DFT results

When the first TS in the Si-O bond-breaking reaction of H2F3⁻(aq) with the SiO2 model cluster Si(OH)F2-OSiH3 (3 further explicit waters, etchant at 1 mol/L, associative path; at this point: Si-F forms and 2 H transfers) is calculated with B3LYP-D4/C-PCM, the Si(central)–O(leaving) bond length is 1.610 angstrom, the imag. freq. (abs. value) is 166 cm-1, the forming Si–F bond distance is 2.370 angstrom and the ∠(forming bond, bond to LG) is 79 deg.
We ran B3LYP-D4/C-PCM on the first transition state in the aqueous cleavage of the Si-O bond of Si(OH)2-O in the ring Si(OH)2O(SiH2O)3 (a cluster model of SiO2) by F⁻ (3 further explicit waters, etchant at 1 mol/L, associative path; at this point: Si-F forms) and found that its Si(central)–O(leaving) bond length is 1.643 angstrom, its imag. freq. (abs. value) is 142 cm-1, its forming Si–F bond distance is 2.153 angstrom and its ∠(forming bond, bond to LG) is 82 deg.
We ran B3LYP-D4/C-PCM on the second transition state in the aqueous cleavage of the Si-O bond of SiF3-OB(OH)3⁻ (a cluster model of borosilicate glass) by HF (3 further explicit waters, etchant at 1 mol/L, associative path; at this point: H transfer) and found that its Si(central)–O(leaving) bond length is 1.675 angstrom and its imag. freq. (abs. value) is 680 cm-1.
When the gas-phase reaction Si(CH3)3(NHSi(CH3)3) + HOSiH2OSiH2OH → Si(CH3)3(OSiH2OSiH2OH) + Si(CH3)3(NH2) (second reactant: a molecular model of a pair of neighbouring silanols; surface modeled: silica) is calculated with ωB97X-D3(BJ), the newly formed Si–O bond distance in product 1 is 1.66 angstrom, the Mayer's bond order for the new silicon-oxygen bond in the first-listed product is 1.02, the Hirshfeld charge of the reaction-site Si atom in the first product is 0.45 e, the newly formed H–N bond distance in product 2 is 1.01 angstrom and the Mayer bond order of the second product's new hydrogen–nitrogen bond is 0.95.
When an intermediate of the gas-phase reaction Hf(CH3O)(MeCp)2(CH3) + cyclo[NHSiH2NHSiH2] → Hf(NHSiH2NHSiH2OCH3)(MeCp)2(CH3) (singlet, with both the old and the new bonds; second reactant: a molecular model of a silazane ring of two Si; surface modeled: silicon nitride) is calculated with ωB97X-D3(BJ), the r_Si–O (bond formed during the reaction) is 1.74 angstrom and the Mayer bond order (MBO) of the Si–O bond created during the reaction is 0.77.
We ran B3LYP-D4/C-PCM on the first transition state in the aqueous cleavage of the Si-O bond of SiF3-OSO2OH (a cluster model of SiO2 in sulfuric acid) by HF (3 further explicit waters, etchant at 1 mol/L, associative path; at this point: Si-F forms and 2 H transfers) and found that its Si(central)–O(leaving) bond length is 1.629 angstrom, its imag. freq. (abs. value) is 200 cm-1, its forming Si–F bond distance is 2.284 angstrom and its ∠(forming bond, bond to LG) is 81 deg.
We ran B3LYP-D4/C-PCM on the second transition state in the aqueous cleavage of the Si-O bond of Si((CH2)3NH2)(OH)2-OSiH3 (a cluster model of a low-k film or a silane's monolayer) by HF (3 further explicit waters, etchant at 1 mol/L, associative path; at this point: Si-O breaks) and found that its Si(central)–O(leaving) bond length is 2.310 angstrom and its imag. freq. (abs. value) is 167 cm-1.
We ran B3LYP-D4/C-PCM on the first transition state in the aqueous cleavage of the Si-O bond of Si(OSiH3)2(CH3)-OSiH3 (a cluster model of a low-k organosilicate) by water (helped by ethylenediamine) (3 further explicit waters, etchant at 1 mol/L, associative path; at this point: Si-O forms and H transfer) and found that its Si(central)–O(leaving) bond length is 1.695 angstrom, its imag. freq. (abs. value) is 625 cm-1, its forming Si–O bond distance is 1.908 angstrom and its ∠(forming bond, bond to LG) is 86 deg.
When the second intermediate in the aqueous cleavage of the Si-O bond of Si(OH)2-O in the ring Si(OH)2O(Si(OH)2O)3 (a cluster model of SiO2) by acid hydrolysis with H3O⁺ (3 further explicit waters, etchant at 1 mol/L, associative path; at this point: adduct) is calculated with B3LYP-D4/C-PCM, the Si(central)–O(leaving) bond length is 1.921 angstrom.
When the first saddle point on the reaction path for Si–O bond breaking by water with NH3 assistance in the water-solvated SiO2 model cluster Si(OSiH3)2F-OSiH3 (3 further explicit waters, etchant at 1 mol/L, associative path; at this point: Si-O forms and H transfer) is calculated with B3LYP-D4/C-PCM, the Si(central)–O(leaving) bond length is 1.635 angstrom, the imag. freq. (abs. value) is 138 cm-1, the forming Si–O bond distance is 2.387 angstrom and the ∠(forming bond, bond to LG) is 82 deg.
We ran B3LYP-D4/C-PCM on the fifth transition state in the aqueous cleavage of the Si-O bond of Si(OH)3-OGa(OH)2(H2O) (a cluster model of a silicate of Ga) by HF with H3O⁺ (3 further explicit waters, etchant at 1 mol/L, its parts already together, associative path; at this point: Si-O breaks) and found that its Si(central)–O(leaving) bond length is 2.305 angstrom and its imag. freq. (abs. value) is 134 cm-1.
When the first transition structure for hydrolytic scission of the Si-O bond of Si(OSiH3)F2-OSiH3, a molecular model of SiO2, in water (3 further explicit waters, in pure water, associative path; at this point: Si-O forms) is calculated with B3LYP-D4/C-PCM, the Si(central)–O(leaving) bond length is 1.621 angstrom, the imag. freq. (abs. value) is 166 cm-1, the forming Si–O bond distance is 2.319 angstrom and the ∠(forming bond, bond to LG) is 81 deg.
We ran B3LYP-D4/C-PCM on the second intermediate in the aqueous cleavage of the Si-O bond of SiF2-O in the ring SiF2O(SiH2O)2 (a cluster model of strained SiO2) by acid hydrolysis with H3O⁺ (3 further explicit waters, etchant at 1 mol/L, associative path; at this point: adduct) and found that its Si(central)–O(leaving) bond length is 2.036 angstrom.
We ran B3LYP-D4/C-PCM on the first intermediate in the aqueous cleavage of the Si-O bond of Si(OH)3-OTi(OH)3 (a cluster model of a silicate of Ti) by acid hydrolysis with H3O⁺ (3 further explicit waters, etchant at 1 mol/L, associative path; at this point: adduct) and found that its Si(central)–O(leaving) bond length is 1.659 angstrom.
We ran B3LYP-D4/C-PCM on the fourth intermediate in the aqueous cleavage of the Si-O bond of Si(OSiH3)3-OH (a cluster model of SiO2) by HF with HCl (3 further explicit waters, etchant at 1 mol/L, its parts already together, associative path; at this point: adduct) and found that its Si(central)–O(leaving) bond length is 2.044 angstrom, its Si-F bond length (entering group) is 1.679 angstrom and its angle subtended at the central atom by the added group and the leaving group is 179 deg.
We ran ωB97X-D3(BJ) on the transition state of the gas-phase ligand exchange Ir(acac)(CO)2 + SiH(CH3)3 → IrH(CO)2 + Si(CH3)3(OC(CH3)(CHC(CH3)(O))) (singlet path, step 2 of 2; acac: acetylacetonate) and found that its r_Si–O (bond formed during the reaction) is 1.87 angstrom and its Mayer bond order (MBO) of the Si–O bond created during the reaction is 0.62.
We ran B3LYP-D4/C-PCM on the intermediate in the aqueous cleavage of the Si-O bond of Si(OH)2-O in the ring Si(OH)2O(SiH2O)4 (a cluster model of SiO2) by HF (3 further explicit waters, etchant at 1 mol/L, associative path; at this point: adduct) and found that its Si(central)–O(leaving) bond length is 1.775 angstrom, its Si-F bond length (entering group) is 1.739 angstrom and its angle subtended at the central atom by the added group and the leaving group is 179 deg.
We ran B3LYP-D4/C-PCM on the second intermediate in the aqueous cleavage of the Si-O bond of SiF3-OAs(OH)2 (a cluster model of arsenic-doped oxide) by OH⁻ (3 further explicit waters, etchant at 1 mol/L, associative path; at this point: adduct) and found that its Si(central)–O(leaving) bond length is 1.757 angstrom.
We ran B3LYP-D4/C-PCM on the intermediate in the aqueous cleavage of the Si-O bond of Si(OSiH3)2(SiH3)-OSiH3 (a cluster model of silicon's native oxide) by acid hydrolysis with H3O⁺ (3 further explicit waters, etchant at 1 mol/L, associative path; at this point: adduct) and found that its Si(central)–O(leaving) bond length is 1.903 angstrom.
When the first intermediate in the aqueous cleavage of the Si-O bond of SiF3-OAs(OH)2 (a cluster model of arsenic-doped oxide) by acid hydrolysis with H3O⁺ (3 further explicit waters, etchant at 1 mol/L, associative path; at this point: adduct) is calculated with B3LYP-D4/C-PCM, the Si(central)–O(leaving) bond length is 1.633 angstrom.
When the first transition state in the aqueous cleavage of the Si-O bond of SiF3-OSi(OH)2F (a cluster model of SiO2) by water (3 further explicit waters, in pure water, associative path; at this point: Si-O forms) is calculated with B3LYP-D4/C-PCM, the Si(central)–O(leaving) bond length is 1.596 angstrom, the imag. freq. (abs. value) is 148 cm-1, the forming Si–O bond distance is 2.250 angstrom and the ∠(forming bond, bond to LG) is 84 deg.
We ran B3LYP-D4/C-PCM on the first transition state in the aqueous cleavage of the Si-O bond of Si(OSiH3)2(OH)-OSiH3 (a cluster model of SiO2) by HF with H3O⁺ (3 further explicit waters, etchant at 1 mol/L, its parts already together, associative path; at this point: Si-F forms and H transfer) and found that its Si(central)–O(leaving) bond length is 1.633 angstrom, its imag. freq. (abs. value) is 167 cm-1, its forming Si–F bond distance is 2.077 angstrom and its ∠(forming bond, bond to LG) is 83 deg.
We ran B3LYP-D4/C-PCM on the intermediate in the aqueous cleavage of the Si-O bond of Si(OH)3-OSiH3 (a cluster model of SiO2) by acid hydrolysis with H3O⁺ (2 further explicit waters, etchant at 1 mol/L, associative path; at this point: adduct) and found that its Si(central)–O(leaving) bond length is 1.883 angstrom.
We ran B3LYP-D4/C-PCM on the third transition state in the aqueous cleavage of the Si-O bond of SiF2-O in the ring SiF2O(SiH2O)3 (a cluster model of SiO2) by HF (3 further explicit waters, etchant at 1 mol/L, associative path; at this point: H transfer) and found that its Si(central)–O(leaving) bond length is 1.712 angstrom and its imag. freq. (abs. value) is 496 cm-1.